Simulation summary

Calculations on the point defect C_i in zinc-blende gallium(III) arsenide (charge 0, spin 1, about Cs symmetry, nucleus: As with 4 Ga at 2.42 to 2.46 Å, 4.91 Å from the atom with the most spin, mean of 2 alike) with r2SCAN on HSE06 geometries (remark: the isotropic part lacks core polarization; in a test radical the isotropic part was over 25% off the all-electron value) yield a ⁷⁵As isotropic hyperfine coupling constant a_iso of 33.0 MHz and a ⁷⁵As anisotropic hyperfine constant b (A∥ = a + 2b) of 4.64 MHz.